Formula; Space group; System; Method; Remark; Result
amorphous In-Ga-Zn oxide (In:Ga:Zn = 3:1:1); -; "O atom (bonded to 1 In and 2 Zn; 3.20 Å from the defect) at interstitial H (charge +1; as a hydroxyl; nearest metals In at 2.6 Å, In at 2.7 Å, In at 2.8 Å, Ga at 2.8 Å and In at 3.0 Å)"; HSE06 on r²SCAN geometries; "such values missed their lab check; a learned potential made the glass; the sign means little, as η is near 1"; NQCC C_Q for ¹⁷O -4.63 MHz
In-Ga-Zn oxide (amorphous, 1:3:2 metal atomic ratio); -; "Zn atom (neighbours O at 1.90, 1.94, 2.02, 2.30 and 2.39 Å; nearest metal In at 2.80 Å; 2.41 Å from the defect) at an O vacancy (charge +2; the missing O was bonded to 1 In, 1 Ga and 1 Zn; nearest metals In at 2.4 Å, Zn at 2.4 Å, Ga at 3.2 Å, Ga at 3.3 Å and In at 3.4 Å)"; r²SCAN ΔSCF; "not checked against measurements; a learned potential made the glass; includes a lasting rearrangement of the glass; without the cell's charged background, about 0.2 eV higher per unit of positive charge"; EB(Zn 2p) − ⟨EB(Zn 2p, defect-free film)⟩ 0.42 eV
wurtzite AlN; P63mc; K on Al's site, charge -2, no free-carrier scattering, 1e20 defects/cm³; PBEsol (partly with r²SCAN force constants) + T-matrix and Boltzmann transport; "the same calculation in r2SCAN missed its lab check on dopants that give free carriers; the defect's scattering is probably a little low"; "lattice thermal conductivity perpendicular to the c axis at 300 K 111 W/m-K; phonon thermal conductivity parallel to the c-axis at T = 300 K 112 W/m-K"
bare W(110) slab; -; "tetrakis(dimethylamido)hafnium adsorbed on a full inhibitor layer of (diethylamino)trimethylsilane (bound by SiMe3(NEt2) → SiC7H18N* + ½ H2; 2.0 per nm²), less one molecule per cell,, supercell area 1.48 nm², p_gas = 10 Pa"; transition-state theory on rev-vdW-DF2//r²SCAN+rVV10; "not checked against measurements; with estimated vibrations"; log10(equilibrium coverage) of the molecularly adsorbed species at 250 °C, as a fraction of sites and with reactions neglected -6.1
Sn(NMe2)4 adsorbed on bare Ru(0001); -; non-dissociative adsorption, θ = 0.99 nm⁻²; rev-vdW-DF2; "partly dissociated, with a bond stretched by over 18%; at best metastable, as a reacted form is lower in r2SCAN+rVV10"; shortest adsorbate–surface Sn–Ru distance 2.80 Å
amorphous InGaZnO4 of low density (4.75 g/cm³); -; "O atom (bonded to 1 In and 2 Ga; 3.95 Å from the defect) at interstitial H (charge +1; as a hydroxyl; nearest metals Zn at 2.4 Å, In at 2.5 Å, Zn at 2.8 Å, Zn at 2.9 Å and Ga at 3.2 Å)"; r2SCAN; "not checked against measurements; a learned potential made the glass; includes a lasting rearrangement of the glass; without the cell's charged background, about 0.2 eV higher per unit of positive charge; with the core hole its sign may differ"; "initial-state chemical shift of the O 1s binding energy from its mean in the defect-free film 0.30 eV; O 1s BE shift (initial state only, same atom, defective minus pristine) -0.03 eV"
adsorbate-free amorphous HfO₂; -; "reaction MoCl5 → MoCl4* + Cl* at a full inhibitor layer of butanethiol (bound by BuSH → C4H9S* + H*; 0.8 per nm²), supercell area 1.19 nm², p_gas = 10 Pa"; transition-state theory on rev-vdW-DF2//r²SCAN+rVV10; "not checked against measurements; from a constrained structure, not a true saddle; its electronic state is in doubt; one patch of a glass that a learned potential made; the product can fall back, so it assumes a further step that takes 1 s; with estimated vibrations"; "log10(net TOF / s⁻¹) at 250 °C, without competing reactions 2.4; log10(net TOF / s⁻¹) at 400 °C, without competing reactions 1.9; log10(net TOF / s⁻¹) at 550 °C, without competing reactions 1.4"
bare Si(100) p(2×2) surface with tilted dimers; -; "surface Si atom (bonded to 3 Si, and to Al of the adsorbate; 0.3 Å below the adsorbate-free surface's top heavy atom) beside intact adsorbed Al(NMe2)3, coverage 0.85 × 10¹⁴ cm⁻²"; HSE06 ΔSCF on r²SCAN+rVV10 geometries; its lab check passed, but had no case like this; "BE(Si 2p3/2) relative to E_vac of the surface prior to adsorption (single-line experimental calibration) 104.05 eV; XPS chemical shift of Si 2p3/2 from the substrate component -0.24 eV"